Computed values

1. trigonal TaMoS₄ (space group P3̄m1, trigonal): PBE+D3(BJ) (remark: doubtful) N(E) within ~0.4 eV of EF 0.319 states/eV per atom
2. hexagonal Ga₃V₃As₈ (space group P6̄, hexagonal): r²SCAN+rVV10 N(E) within ~0.4 eV of EF 0.433 states/eV per atom, spin polarisation near the Fermi level 46.01 %, highest spin moment of any atom 0.604 μ_B
3. hexagonal ordered RuSn₀.₅Si₀.₅ (space group P6̄m2, hexagonal), at the lattice parameters of Fe₂SnSi: DFT (LDA) N(E) within ~0.4 eV of EF 1.069 states/eV per atom
4. orthorhombic CuCr₂O₄ (space group Imma, orthorhombic): revPBE (remark: doubtful) N(E) within ~0.4 eV of EF 0.564 states/eV per atom
5. hexagonal W₃NbS₈ (space group P6̄m2, hexagonal), ε_biax = -1.5% in the (0001) plane: GFN1-xTB (tight binding) N(E) within ~0.4 eV of EF 0.264 states/eV per atom, energy relative to the unstrained structure 5.064 meV/atom, ⟨σ∥⟩ (tension positive) -3.399 GPa
6. trigonal MoSi₃C₄ (space group P3m1, trigonal): SCAN (remark: doubtful: the average over energy may be far from the value at the Fermi level itself, and can even change the other way) N(E) within ~0.4 eV of EF 0.211 states/eV per atom
7. hexagonal Ta₂Nb₂TiWN₆ (space group P6̄, hexagonal): DFT-PBE N(E) within ~0.4 eV of EF 0.141 states/eV per atom
8. trigonal VW₂NbS₈ (space group P3m1, trigonal), ε_biax = +2.25% in the (0001) plane: PBE+D3(BJ) (remark: doubtful: the average over energy may be far from the value at the Fermi level itself, and can even change the other way) N(E) within ~0.4 eV of EF 0.310 states/eV per atom, spin polarisation near the Fermi level -16.49 %
9. CdCoSeTe (space group Cm), on the lattice of CdMnSeTe: DFT-PBE N(E) within ~0.4 eV of EF 0.495 states/eV per atom, highest spin moment of any atom 2.042 μ_B
10. monoclinic ordered W₀.₂₅Mo₀.₇₅Te₂ (space group Pm, monoclinic), +1% strain applied along the [010] axis: DFT (r2SCAN) N(E) within ~0.4 eV of EF 0.302 states/eV per atom
11. trigonal Mo₂Cr₂CN₃ (space group P3̄m1, trigonal): DFT (r2SCAN) N(E) within ~0.4 eV of EF 0.482 states/eV per atom
12. Ta3SnS6 (space group P63/mcm), -2.4% biaxial strain in the (11-20) plane, other dimensions held: DFT-PBEsol (remark: doubtful) N(E) within ~0.4 eV of EF 0.256 states/eV per atom
13. trigonal ordered GeS₁.₅Se₀.₅ (space group P3m1, trigonal): PBE+D3(BJ) N(E) within ~0.4 eV of EF 0.161 states/eV per atom
14. orthorhombic ordered Hf₀.₅Ti₀.₅NbSi₄ (space group Imm2, orthorhombic): DFT-PBEsol N(E) within ~0.4 eV of EF 0.407 states/eV per atom
15. cubic PtS₂ (space group Pa3̄, cubic): PBE+D3(BJ) N(E) within ~0.4 eV of EF 0.643 states/eV per atom, Hill shear modulus 47.73 GPa, Hill-averaged Young's modulus 129.3 GPa, energy relative to the 1T phase 219.9 meV/atom
16. tetragonal Co₉Pt₂Pd (space group P4/mmm, tetragonal): revTPSS N(E) within ~0.4 eV of EF 1.058 states/eV per atom, spin polarisation near the Fermi level -69.23 %, highest spin moment of any atom 1.872 μ_B
17. magnetite (Fe₃O₄) (space group Fd3̄m, cubic): WC N(E) within ~0.4 eV of EF 0.488 states/eV per atom, spin polarisation near the Fermi level -65.61 %, highest spin moment of any atom 3.368 μ_B [experiment: ordered moment 3.6 μB (single crystal, for Fe, 298 K, B (octahedral) site, possibly 1.2% Ti, room temperature uncertain)]
18. tetragonal ordered In₁.₅Ga₀.₅NAs (space group P4̄m2, tetragonal), ε_biax = -1% in the (100) plane: DFT-PBEsol N(E) within ~0.4 eV of EF 0.167 states/eV per atom, energy relative to the unstrained structure 0.689 meV/atom, ⟨σ∥⟩ (tension positive) -0.950 GPa
19. CoCd3O4 (space group Pm): DFT-PBEsol (remark: doubtful) N(E) within ~0.4 eV of EF 0.329 states/eV per atom
20. VPt2Si3 (space group Pmc21), +2.4% biaxial strain in the (001) plane, other dimensions held: TPSS N(E) within ~0.4 eV of EF 0.385 states/eV per atom
21. ZnFe2S4 (space group Fd-3m): DFT-PBEsol (remark: doubtful) N(E) within ~0.4 eV of EF 0.785 states/eV per atom, spin polarisation near the Fermi level -78.45 %
22. GaVGe2 (space group P3m1): DFT-PBE N(E) within ~0.4 eV of EF 0.726 states/eV per atom, spin polarisation near the Fermi level 5.67 %
23. orthorhombic MoGe₂ (space group Pnma, orthorhombic), +3.6% strain applied along the [100] axis: DFT-PBEsol N(E) within ~0.4 eV of EF 0.175 states/eV per atom, energy relative to the unstrained structure 14.88 meV/atom, σ_uniaxial (tensile > 0) 8.412 GPa
24. orthorhombic AlB₅P₆ (space group Amm2, orthorhombic), 6 GPa: PBE+D3(BJ) N(E) within ~0.4 eV of EF 0.125 states/eV per atom